Task: estimate the HSE result for N_O + F near the interface of amorphous SiO2 on amorphous InGaZnO4 (z = 1.3 Å into amorphous InGaZnO4, with z = 0 at interface 1) (remark: one site in one model; one charge is only metastable; the glass itself may hold the carrier; includes a wider rearrangement of the stack; an unsure charge correction; its depth differs with its charge; this method missed its lab check).
Answer: transition level above valence band of amorphous InGaZnO4 (+1/0) 3.02 eV